Compound, Case, Functional, Remark, "Infrared intensity (per cell, summed over both in-plane directions) [km/mol]"
α-cristobalite SiO2(101) with 4.9 single silanols per nm², "band of the antisymmetric Si-O stretch of O bonded to Mg and two Si (mixed with the bend of OH bonded to Si; 2 modes per cell) at the reacting site before the step Mg-O-H* + Hf(NMe2)4 → Mg-O-Hf(NMe2)3* + HNMe2 (earlier: MgCp2 binds at O-H and loses Cp as CpH, then H2O replaces the grafted group's Cp with OH, releasing CpH), 1.6 nm² cell", GGA-PBEsol, "not checked against measurements; other bonds also changed, which the equation doesn't show; rough, from few k-points", 770